Simulation summary

compound, space group, case, method, DOS near E_F (about ±0.4 eV) [states/eV per atom]
Zn4Pt2La, "P4_2/mnm, tetragonal", "V(Zn)^{×} defect, 28-atom supercell", HSE06 hybrid DFT, 0.343
RhMoZrHf, "P4mm, tetragonal", "Ag(Rh) defect, site fraction 1/8", r2SCAN meta-GGA, 0.741
SiBi3S6, Cmc21, "Ga substituting for Si, 1 in 4", DFT (PBEsol), 0.312
alpha-FeSi2, -, -, DFT (PBEsol), 0.413
Al3Au4, "I4/mmm, tetragonal", "H(i)^{×} defect, 35-atom supercell", HSE12s, 0.167
Pd2Ge, P31m, -, DFT-LDA, 0.241
AlPt7, "Fm-3m, cubic", -, DFT (PBEsol), 0.973
GaCuPt2Sr, "I-4m2, tetragonal", "Cd(Cu) defect, site fraction 1/5", BEEF-vdW, 0.416